DFT results

We ran HSE06 on a (101)-oriented surface of intermetallic SrCa₄Mg [P4/mmm, #123] (slab thickness = 11.6 Å) (remark: doubtful: it includes the strain energy of another functional's geometry) and found that its surface energy is 0.54 J/m².
We ran r2SCAN on the (110) surface of TiTaMo2 [P4mm] (8.9 Å film) and found that its surface energy is 2.54 J/m².